formula & space group & system & theory & result \\
\hline
monoclinic Ti3WSi8 & #8 & - & DFT-PBE & mean W-site bond distance (CN = 10) 2.678 angstrom \\
orthorhombic ZnCd3S4 & #38 & Imm2 order & DFT-PBE & cell volume per atom 24.5 Å^3/atom \\